Calculated properties

rev-vdW-DF2 predicts that the dissociation of adsorbed (CH3)3CNH2 to adsorbed CH3C(CH2)(CH3)NH2 and H on Ru(0001) with 2.5 preadsorbed acetylacetonate ligands per nm² (1.59 nm² cell, acac: acetylacetonate) (remark: this method missed its lab check on clean surfaces' barriers; the clean surface's cell may differ in width) has a change in apparent activation energy relative to the clean surface, both measured from the gas phase of 0.41 eV.
RPBE//rev-vdW-DF2 gives the reaction Rh(Me-amd)(CO)2* → Rh(Me-amd)(CO)* + CO* on Rh(111) precovered with 1.9 Me-amd per nm² (1.57 nm² cell, Me-amd: N,N'-dimethylacetamidinate) (remark: it binds differently on the clean surface; the top lies below the separated reactants or products) a change in apparent activation energy relative to the clean surface, both measured from the gas phase of -0.06 eV.